Simulation summary

| formula | space group | experimental value | functional | result |
|---|---|---|---|---|
| trigonal Er2Cu9Ti12O36 | P-3 | - | r2SCAN+U | density 5.67 g/cm³; energy above competing phases 13 meV/atom |
| orthorhombic Ta2AsS10 | P21212 | - | r2SCAN+D4 | density 3.73 g/cm³; energy above competing phases 67 meV/atom |
| tetragonal Tb2MgS4 | I-42d | Tb2MgS4 (MnY2S4 type): density 5.15 g/cm³ (X-ray) | r2SCAN | density 5.43 g/cm³; energy above competing phases 83 meV/atom |
| orthorhombic Li2B3O4F3 | P212121 | - | r2SCAN+rVV10 | density 2.20 g/cm³; energy above competing phases 6 meV/atom; cohesive energy 5.87 eV/atom |
| triclinic GdAl22O34 | P-1 | - | r2SCAN | density 3.53 g/cm³; energy above competing phases 62 meV/atom; cohesive energy 6.40 eV/atom |
| orthorhombic Au3AsTe4 | Pmn21 | - | r2SCAN+rVV10 | density 8.04 g/cm³; energy above competing phases 145 meV/atom; cohesive energy 2.95 eV/atom |
| LaNi3Rh2 | Cmmm | - | r2SCAN | density 9.45 g/cm³; energy above competing phases 36 meV/atom; cohesive energy 5.12 eV/atom; states at Fermi level 1.00 per eV per atom |
| rhombohedral Lu3ScO6 | R-3 | - | r2SCAN | density 8.27 g/cm³; energy above competing phases -1 meV/atom; cohesive energy 7.27 eV/atom |
| tetragonal SrRh4Sb2 | I4/mcm | - | r2SCAN+rVV10 | density 9.21 g/cm³; energy above competing phases 130 meV/atom; cohesive energy 4.85 eV/atom; states at Fermi level 0.88 per eV per atom |
| tetragonal LiAlS2 | I-42d | - | r2SCAN | density 2.06 g/cm³; energy above competing phases -87 meV/atom; cohesive energy 4.24 eV/atom |
| orthorhombic Sr3Al2N4 | Pnna | Sr3Al2N4 (orthorhombic): density 4.38 g/cm³ (single crystal, calculated from lattice parameters) | r2SCAN | density 4.39 g/cm³; energy above competing phases -31 meV/atom; cohesive energy 4.74 eV/atom |
| orthorhombic Ca4CrN4 | Pnma | - | r2SCAN | density 3.00 g/cm³; energy above competing phases 48 meV/atom; cohesive energy 4.49 eV/atom |
| Sc5Mo2 | I4/mmm | - | r2SCAN | density 4.51 g/cm³; energy above competing phases 50 meV/atom; cohesive energy 4.43 eV/atom; states at Fermi level 0.69 per eV per atom |
| orthorhombic Cr3SiB4 | Pmmm | - | r2SCAN | density 5.65 g/cm³; energy above competing phases 36 meV/atom; cohesive energy 5.30 eV/atom; states at Fermi level 0.31 per eV per atom |
| triclinic Li3Ni5O10 | P-1 | - | r2SCAN+U | density 4.73 g/cm³; energy above competing phases 45 meV/atom |
| orthorhombic EuIrZn2 | Cmcm | - | r2SCAN | density 10.11 g/cm³; energy above competing phases 30 meV/atom; cohesive energy 3.49 eV/atom; states at Fermi level 0.69 per eV per atom |
| rhombohedral Ba3Mo2O9 | R-3c | - | r2SCAN | density 6.02 g/cm³; energy above competing phases 8 meV/atom; cohesive energy 5.86 eV/atom |
| trigonal ordered Mg1.5Zn0.5Au | P-3m1 | - | r2SCAN | density 8.45 g/cm³; energy above competing phases 20 meV/atom; cohesive energy 2.70 eV/atom; states at Fermi level 0.26 per eV per atom |
| trigonal Ti4Al2CO | P-3m1 | - | r2SCAN | density 4.25 g/cm³; energy above competing phases 55 meV/atom; cohesive energy 5.72 eV/atom; states at Fermi level 0.40 per eV per atom |
| triclinic Hf3SnO8 | P-1 | - | r2SCAN | density 9.29 g/cm³; energy above competing phases 39 meV/atom; cohesive energy 7.04 eV/atom |
| Nb2CS MAX phase | P63/mmc | - | r2SCAN | density 6.91 g/cm³; energy above competing phases 18 meV/atom; cohesive energy 6.80 eV/atom; states at Fermi level 0.44 per eV per atom |
| PtTh3Te2 | P4/mmm | - | r2SCAN+rVV10 | density 11.81 g/cm³; energy above competing phases 218 meV/atom; cohesive energy 6.11 eV/atom; states at Fermi level 0.79 per eV per atom |
| NaCl-type CdTe | - | CdTe (F-43m): density 5.854 g/cm³ (given as specific gravity), cohesive energy 2.06 eV per atom (heats of formation) | r2SCAN+rVV10 | density 7.20 g/cm³; energy above competing phases 125 meV/atom; cohesive energy 2.29 eV/atom; states at Fermi level 0.43 per eV per atom |
| monoclinic Te2O5 | P21 | density 5.69 g/cm³ | r2SCAN+rVV10 | density 5.76 g/cm³; energy above competing phases 1 meV/atom; cohesive energy 3.82 eV/atom |